Computed values

compound  space group  system  method  result
CdTe  Pmmn  (001) surface, thickness t = 13.8 Å  r²SCAN  mean nearest-neighbour distance 2.778 Å; extent of the slab's atomic coordinates along the surface normal 9.805 Å; minimum atomic pair distance r_min 2.694 Å
GeTe  P3m1  2D form, 1L nanosheet  r2SCAN+rVV10  mean nearest-neighbour distance 2.729 Å; z_max − z_min of the atomic positions 1.546 Å; lattice constant a 3.896 Å